Compound	System	Functional	Remark	Integrated spin magnetization in the atom's Voronoi volume [electrons]
diamond cubic elemental silicon	tin–carbon defect pair (Sn_Si–Cᵢ), charge +1, spin 1/2, about Cs symmetry, nucleus: Si with 4 Si at 2.33 to 2.36 Å, 3.39 Å from the atom with the most spin, mean of 2 alike	DD-PBE0 on HSE06 geometries	sensitive to the k-mesh	0.038